Q: What does rigid-ion Morse (force field) give for rutile SnO2 in P42/mnm (-0.8% biaxial strain in the (001) plane)?
A: The lowest optical phonon at the zone centre (negative if imaginary) is 163.1 cm⁻¹.

Task: estimate the PBEsol result for trigonal Cd3SSeTe in P3m1.
Answer: lowest optical phonon at the zone centre (negative if imaginary) 24.30 cm⁻¹

Task: estimate the MACE-MPA-0 (machine-learned potential) result for tetragonal Ti2CO2 in I-4m2 (external pressure of 8 GPa).
Answer: lowest optical phonon at the zone centre (negative if imaginary) 166.6 cm⁻¹

Q: What does rVV10 give for orthorhombic PdSeS in Pca2_1 ((001) biaxial strain, ε = +1.5%)?
A: The lowest optical phonon at the zone centre (negative if imaginary) is 24.15 cm⁻¹.

Q: What does MACE-MPA-0 (machine-learned potential) give for orthorhombic TiSiO4 (titanium orthosilicate) in Ima2?
A: The lowest optical phonon at the zone centre (negative if imaginary) is -82.14 cm⁻¹.

Q: What does revPBE+D3(BJ) give for zincblende indium arsenide in F-43m ((001) biaxial strain, ε = -3%) (remark: doubtful: the smearing may have much effect on the result)?
A: The lowest optical phonon at the zone centre (negative if imaginary) is 222.0 cm⁻¹.

Task: estimate the MACE-MPA-0 (machine-learned potential) result for tetragonal BaCaCr2O6 in P4/mmm (remark: not the ground state).
Answer: lowest optical phonon at the zone centre (negative if imaginary) -64.87 cm⁻¹

Task: estimate the SevenNet-l3i5 (machine-learned potential) result for a sheet of MoS2 (+0.5% uniaxial strain in its plane, at right angles to a shortest lattice vector).
Answer: lowest optical phonon at the zone centre (negative if imaginary) 244.9 cm⁻¹